With harmonic transition-state theory on r²SCAN+rVV10//rev-vdW-DF2, we obtain for the reaction RhCp(CO)2* → Rh(cyclo[CCHCHCHCH])(CO)2* + H* on Rh(111) precovered with 5.7 CO per nm² (1.57 nm² of surface per periodic cell) (remark: the same calculation in rev-vdW-DF2 missed its lab check on clean surfaces' barriers; a ligand is bound by another atom than usual; an adsorbate's ring lies on the surface, and has nearly left its metal; the barrier may be too high, as the path starts above the reactants' lowest state; the slab's lower magnetic state isn't used) a log10 kb (s⁻¹ per site, unit coverages) at 300 °C of 1.1.